## β-Si3N4 [P63/m], P on Si's site next to a vacancy of N, charge +2, on the N site with 3 Si at 1.73 to 1.74 Å, atom: P with 3 N at 1.68 to 1.72 Å, part of the defect
HSE06 ΔSCF on r2SCAN geometries results
remark: such values missed their lab check, which had only other elements
P 2p core-level binding energy shift relative to substitutional P on the Si site in charge state +1: -1.01 eV

## diamond-cubic Ge [Fd-3m], P on Ge's site next to P on Ge's site, at the measured lattice, charge 0, atom: P with 3 Ge at 2.33 to 2.35 Å and 1 P at 2.91 Å, part of the defect
HSE06 ΔSCF on r2SCAN geometries results
remark: such values missed their lab check, which had only other elements; one k-point can split like atoms by about 0.3 eV
P 2p core-level binding energy shift relative to substitutional P on the Ge site in charge state +1: -1.41 eV

## 2H-Se₂W [P6₃/mmc], P-N pair (PSe–NSe), 2H polytype, at the measured lattice, charge 0, atom: P with 3 W at 2.40 to 2.43 Å, part of the defect
HSE06 ΔSCF on r2SCAN geometries results
remark: such values missed their lab check, which had only other elements
P 2p core-level binding energy shift relative to substitutional P on the Se site in charge state -1: 0.45 eV

## wurtzite GaN [P63mc], P on N's site next to a vacancy of N, charge +1, atom: P with 4 Ga at 2.21 to 2.23 Å, part of the defect
HSE06 ΔSCF on r2SCAN geometries results
remark: such values missed their lab check, which had only other elements
P 2p core-level binding energy shift relative to substitutional P on the Ga site in charge state +2: -5.85 eV

## zinc-blende InP [F-43m], O on P's site, charge +1, atom: P with 4 In at 2.56 to 2.59 Å, 4.1 Å from the defect
PBEsol ΔSCF on r2SCAN geometries results
remark: such values missed their lab check, which had only other elements; one k-point can split like atoms by about 0.3 eV
P 2p XPS chemical shift relative to the defect-free host: 0.24 eV

## GaP, P self-interstitial (Pᵢ), charge -1, atom: P with 1 P at 2.12 Å and 2 Ga at 2.25 to 2.29 Å, part of the defect
PBEsol ΔSCF on r2SCAN geometries results
remark: such values missed their lab check, which had only other elements
P 2p XPS chemical shift relative to the defect-free host: -1.22 eV

## AlN, P replacing Al (PAl), charge -2, atom: P with 2 N at 1.84 to 1.85 Å and 2 Al at 2.54 Å, part of the defect
r2SCAN ΔSCF results
remark: such values missed their lab check, which had only other elements
P 2p core-level binding energy shift relative to substitutional P on the Al site in charge state +2: -6.66 eV
initial-state contribution to the P 2p core-level shift relative to substitutional P on the Al site in charge state +2: -6.28 eV
final-state screening term in ΔE_B(P 2p) relative to P_Al(q = +2): -0.38 eV

## alpha-quartz O₂Si [P3₂21], P-F pair (PSi–FO), charge 0, atom: P with 3 O at 1.60 to 1.64 Å, part of the defect
PBEsol ΔSCF on r2SCAN geometries results
remark: such values missed their lab check, which had only other elements
P 2p core-level binding energy shift relative to substitutional P on the Si site in charge state +1: -3.94 eV

## 4H-CSi, F-P pair (Fᵢ–P_C), 4H polytype, charge 0, on the C site with 4 Si at 1.88 to 1.90 Å, atom: P with 4 Si at 2.10 to 2.18 Å and 1 F at 2.25 Å, part of the defect
PBEsol ΔSCF on r2SCAN geometries results
remark: such values missed their lab check, which had only other elements
P 2p core-level binding energy shift relative to substitutional P on the Si site in charge state +1: -3.33 eV

## sinoite (N₂OSi₂), P-F pair (PSi–FO), charge 0, atom: P with 3 N at 1.73 to 1.76 Å, part of the defect
HSE06 ΔSCF on r2SCAN geometries results
remark: such values missed their lab check, which had only other elements
P 2p core-level binding energy shift relative to substitutional P on the Si site in charge state +1: -3.60 eV

## sapphire (Al₂O₃), P replacing Al (PAl), charge 0, atom: P with 3 O at 1.73 Å, part of the defect
PBEsol ΔSCF on r2SCAN geometries results
remark: such values missed their lab check, which had only other elements
P 2p core-level binding energy shift relative to substitutional P on the Al site in charge state +2: -3.62 eV

## β-Ga₂O₃ [C2/m], P replacing O (PO), charge -1, on the O site with 3 Ga at 1.84 to 1.94 Å, atom: P with 5 Ga at 2.19 to 2.72 Å and 4 O at 2.82 Å, part of the defect
r2SCAN ΔSCF results
remark: such values missed their lab check, which had only other elements
P 2p core-level binding energy shift relative to substitutional P on the Ga site in charge state +2: -7.98 eV
initial-state contribution to the P 2p core-level shift relative to substitutional P on the Ga site in charge state +2: -6.72 eV
final-state screening term in ΔE_B(P 2p) relative to P_Ga(q = +2): -1.26 eV

## In₀.₅Ga₀.₅P coherently grown on (001)-oriented GaAs, P atom (bonded to 2 Ga at 2.38 to 2.39 Å and 2 In at 2.52 to 2.53 Å; 6.3 Å into the In0.5Ga0.5P from the interface) in a stack
r2SCAN ΔSCF on HSE06 geometries results
remark: atoms' shifts narrowly missed their lab check; one small model of the interface; the alloy is an ordered stand-in
P 2p core-level shift with respect to the mean binding energy in the In₀.₅Ga₀.₅P interior: 0.00 eV

## m-HfO₂, P replacing O (PO), charge +1, on the O site with 3 Hf at 2.04 to 2.14 Å, atom: P with 1 O at 1.78 Å and 3 Hf at 2.48 to 2.56 Å, part of the defect
HSE06 ΔSCF on r2SCAN geometries results
remark: such values missed their lab check, which had only other elements
P 2p core-level binding energy shift relative to substitutional P on the Hf site in charge state +1: -5.73 eV

## pseudomorphic In0.5Ga0.5As on InP(001), P atom (bonded to 4 In at 2.55 to 2.56 Å; 2.3 Å into the InP from the interface) in a stack
HSE06 ΔSCF results
remark: atoms' shifts narrowly missed their lab check; one small model of the interface; the alloy is an ordered stand-in
P 2p core-level shift with respect to the mean binding energy in the InP interior: -0.01 eV

## zinc-blende SiGe [F-43m], P on Ge's site next to interstitial F, an ordered alloy, charge 0, atom: P with 4 Si at 2.33 to 2.68 Å, part of the defect
r2SCAN ΔSCF results
remark: such values missed their lab check, which had only other elements; one k-point can split like atoms by about 0.3 eV
P 2p core-level binding energy shift relative to substitutional P on the Ge site in charge state +1: -0.82 eV
initial-state contribution to the P 2p core-level shift relative to substitutional P on the Ge site in charge state +1: -0.81 eV
final-state screening term in ΔE_B(P 2p) relative to P_Ge(q = +1): -0.01 eV